1. Au2MgS4Si (Pmn21), two-dimensional (2D) nanosheet, 1L nanosheet: HSE06@PBE (remark: doubtful: the step to a band edge, which was taken from another method's bands, may not hold here) calculated E_g 2.75 eV
2. GaInS2 (P3m1), two-dimensional (2D) nanosheet, 2 ML: PBE+D2 ionization energy 6.23 eV